Computed values

* K2RuOsO2Cl8 [P-1]: r²SCAN+D3(BJ) mean bond length at the Ru site for 2-fold coordination 1.919 angstrom